Simulation summary

- AcAs (Fm-3m): HSE06 hybrid DFT calculated minimum direct band gap 0.70 eV
- CuO2 (copper dioxide) (Pa-3, no. 205): r2SCAN+U density ρ 5.88 g cm⁻³, E_hull (compound itself excluded from the hull) 396 meV atom⁻¹
- Fe3Al (triiron aluminide) (Pm-3m, no. 221): r2SCAN meta-GGA density ρ 6.60 g cm⁻³, E_hull (compound itself excluded from the hull) 74 meV atom⁻¹, energy of cohesion 4.51 eV atom⁻¹, total DOS at the Fermi energy 0.79 per eV per atom; vs experiment: Fe3Al (DO3, Fm-3m): density 6720 kg/m³ (nominal Fe3Al, alloy listed with about 2.5 wt% Cr and 1 wt% Nb)
- AlHfBO5 (P2_1/c, no. 14): r2SCAN meta-GGA formation energy from the elements -3.16 eV atom⁻¹
- RuO2 (ruthenia) (Pbcn, no. 60): r2SCAN meta-GGA shear modulus 99 GPa, elastic modulus (E) 262 GPa
- Be2AlPN4 (I-42m, no. 121): r2SCANh formation energy from the elements -1.31 eV atom⁻¹
- HgCd2Te3 (Imm2, no. 44): HSEsol calculated bandgap energy 0.96 eV
- YAg2O4 (C2/c, no. 15): r2SCAN meta-GGA energy gain of the most stable altermagnetic configuration over the lowest non-altermagnetic one -2.9 meV per magnetic atom